When GaAl₆BN₈ (space group F-43m) (at 6 GPa) is calculated with r2SCAN, the volume is 9.7 Å³ per atom.
We ran HSE06 on LiFe₂Si (space group Fm-3m) (remark: doubtful) and found that its lowest optical phonon at the zone centre (negative if imaginary) is 118.3 cm⁻¹.
We ran PBEsol on Nb₃CuAu₂Zn₆ (space group Cmmm) (uniaxially strained by -3.6% along [010]) and found that its volume is 14.9 Å³ per atom.
When SiGe₅P₆ (space group Cm) is calculated with HSE06+D3(BJ), the volume is 20.4 Å³ per atom.
We ran PBEsol on InBiS2 (space group C2/m) (at 8 GPa) and found that its density of states within about 0.4 eV of the Fermi level is 0.146 states/eV per atom and its highest zone-centre vibration of the computed cell is 353.7 cm⁻¹.
We ran r2SCAN on ordered In₀.₂₅Al₀.₇₅Sb (space group I-42m) and found that its volume is 30.8 Å³ per atom.
When Ta3NbCo4Ge4 (space group P-43m) (+1% uniaxial strain along [110], other dimensions held) is calculated with HSE12, the computed smallest direct gap is 2.118 eV, the energy relative to the unstrained cell is 1.743 meV/atom and the uniaxial stress, positive in tension is 3.719 GPa.
We ran r2SCAN on ordered AlAs₀.₅Sb₀.₅ (space group P-4m2) (uniaxially strained by -0.5% along [110]) and found that its mean transverse strain is 0.161 %.